Q: What does r2SCAN meta-GGA give for Sr2Zn3Ge (space group Pmm2)?
A: The reflectance at 450 nm is 32 %, the reflectance at 550 nm is 50 %, the reflectance at 633 nm is 53 % and the reflectance at 650 nm is 54 %.

Q: What does r2SCAN meta-GGA give for Sc4SiAsTe2 (space group No. 10)?
A: The 3d-projected local density of states at the Fermi level per eV per scandium atom is 0.56, the 3p-projected local density of states at the Fermi level per eV per silicon atom is 0.066, the 4s-projected local density of states at the Fermi level per eV per arsenic atom is 0.002, the 4p-projected local density of states at the Fermi level per eV per arsenic atom is 0.040, the 5s-projected local density of states at the Fermi level per eV per tellurium atom is 0.001 and the 5p-projected local density of states at the Fermi level per eV per tellurium atom is 0.059.

Q: What does r2SCAN meta-GGA give for CaMg6In6 (space group Immm)?
A: The perceptual lightness L* is 91, the color coordinate a* is -1, the CIELAB b* is -1 and the C* is 1.

Task: estimate the r2SCAN meta-GGA result for MgNb3Se6 (space group No. 182).
Answer: reflectance at 450 nm 43 %, reflectance at 550 nm 37 %, reflectance at 633 nm 38 % and reflectance at 650 nm 38 %

Q: What does r2SCAN+rVV10 shifted to the HSE06 gap give for Ca2Sb (space group No. 139)?
A: The long-wavelength refractive index is 3.27, the high-frequency dielectric constant is 10.7, the refractive index at 589 nm is 3.00, the Δn (long-wavelength limit) is 0.287, the birefringence (λ = 589 nm) is 1.141 and the E_onset (direct absorption, α = 1/μm) is 0.64 eV.

Q: What does r2SCAN+rVV10 give for Na2HfTe2S (space group No. 12)?
A: The V_zz(Hf) is 3.34 ×10²¹ V/m², the EFG asymmetry parameter η at the Hf site is 0.31, the magnitude of C_Q(Hf) is 272 MHz, the position of the highest-frequency peak in the hafnium NQR spectrum is 57.7 MHz, the V_zz(Te) is -9.01 ×10²¹ V/m² and the EFG asymmetry parameter η at the Te site is 0.34.

Task: estimate the r2SCAN meta-GGA result for Ba2HfO4 (space group No. 139).
Answer: conduction-band effective mass 0.56 m_0

Q: What does r2SCAN meta-GGA give for ZrFe4Ge6 (space group No. 121)?
A: The resistivity × MFP, worst axis is 783 ×10⁻¹⁶ Ω m².

Q: What does r2SCAN+rVV10 give for ZnPuCl6 (space group P-31m)?
A: The enthalpy of formation is -1.8 eV per atom.

Task: estimate the r2SCAN+U shifted to the HSE06 gap result for ZnAl2VO6 (space group No. 15).
Answer: long-wavelength refractive index 1.89, high-frequency dielectric constant 3.56, refractive index at 589 nm 1.93, Δn (long-wavelength limit) 0.165, birefringence (λ = 589 nm) 0.195 and Abbe number 24

Q: What does r2SCAN meta-GGA give for BiZrGe2O8 (space group No. 119)?
A: The absorption cross section per particle volume (C_abs/V) for a small sphere immersed in water, 400 to 700 nm is 8.2 μm²/μm³ and the absorption cross section per particle volume (C_abs/V) for a small sphere immersed in water, 700 to 1350 nm is 13 μm²/μm³.

Q: What does r2SCAN meta-GGA give for RbNa2B6O10Br (space group No. 62)?
A: The V_zz(Rb) is -5.34 ×10²¹ V/m², the EFG asymmetry parameter η at the Rb site is 0.55, the magnitude of C_Q(Rb) is 17.2 MHz, the position of the highest-frequency peak in the rubidium NQR spectrum is 9.03 MHz, the V_zz(Br) is 0.90 ×10²¹ V/m² and the EFG asymmetry parameter η at the Br site is 0.51.

Q: What does r2SCAN meta-GGA give for CaAu2ZnGa2 (space group No. 164)?
A: The magnitude of C_Q(Zn) is 5.57 MHz, the position of the highest-frequency peak in the zinc NQR spectrum is 1.67 MHz, the V_zz(Ga) is 8.12 ×10²¹ V/m², the EFG asymmetry parameter η at the Ga site is 0.00, the magnitude of C_Q(Ga) is 33.6 MHz and the position of the highest-frequency peak in the gallium NQR spectrum is 16.8 MHz.

Task: estimate the r2SCAN meta-GGA result for Sc4Cu3Ag (space group P4/mmm).
Answer: enthalpy of formation -0.3 eV per atom

Q: What does r2SCAN meta-GGA give for Nb6SnSb (space group No. 38)?
A: The average QTAIM charge of Nb is 0.33 e, the average QTAIM charge of Sn is -0.90 e and the average QTAIM charge of Sb is -1.07 e.

Q: What does r2SCAN meta-GGA give for Na2Hf(PO4)2 (space group No. 147)?
A: The electron density-of-states effective mass is 2.0 m_0, the N_c at 300 K is 7e+19 cm^-3, the ΔE to next CB is 0.17 eV, the valence-band hole effective mass is 7.3 m_0, the hole density-of-states effective mass is 18 m_0 and the effective valence band density of states (300 K) is 1.9e+21 cm^-3.

Task: estimate the r2SCAN meta-GGA result for BaMg2MnTe4 (space group No. 63).
Answer: ⟨μ_spin(Mn)⟩ including induced moments 4.9 μ_B

Task: estimate the r2SCAN shifted to the HSE06 gap result for Pr4O4(PO4)Cl (space group No. 31).
Answer: RI at 589 nm (along a) 1.87, index of refraction along b at a wavelength of 589 nm 1.93 and refractive index along the c axis at 589 nm 1.93

Q: What does r2SCAN meta-GGA give for Co2PdSn4 (space group No. 166)?
A: The theoretical electronic band gap is 0.0 eV.

Q: What does r2SCAN meta-GGA give for Fe3Ni3Pt2 (space group Pmmm)?
A: The 3d orbital population per Fe atom (occupied states) is 6.6, the iron 3d band centre (filled states only, Fermi level at zero) is -3.35 eV, the 3d orbital population per Ni atom (occupied states) is 8.8, the nickel 3d band centre (filled states only, Fermi level at zero) is -2.19 eV, the 5d orbital population per Pt atom (occupied states) is 9.1 and the platinum 5d band centre (filled states only, Fermi level at zero) is -4.05 eV.

Q: What does r2SCAN meta-GGA give for HfMoGa6 (space group No. 123)?
A: The enthalpy of formation is -0.2 eV per atom.

Task: estimate the r2SCAN meta-GGA result for Rb3In3RuO8 (space group R-3m).
Answer: electron density-of-states effective mass 10 m_0, N_c at 300 K 8.5e+20 cm^-3, energy distance to the next-lowest conduction band with the same spin orientation 0.00 eV, valence-band hole effective mass 15 m_0, hole density-of-states effective mass 14 m_0 and effective valence band density of states (300 K) 1.3e+21 cm^-3

Q: What does r2SCAN meta-GGA give for Tm2CrS4 (space group No. 29)?
A: The enthalpy of formation is -1.9 eV per atom.

Q: What does r2SCAN meta-GGA give for alluaudite-type NaCdIn2(PO4)3?
A: The enthalpy of formation is -2.3 eV per atom.